[HSE] Sc₂PuI₆ (C2/m, monoclinic): calculated VBM–CBM gap = 0.50 eV
[HSE] NbVSe₅ (P2₁/m, monoclinic): calculated VBM–CBM gap = 0.00 eV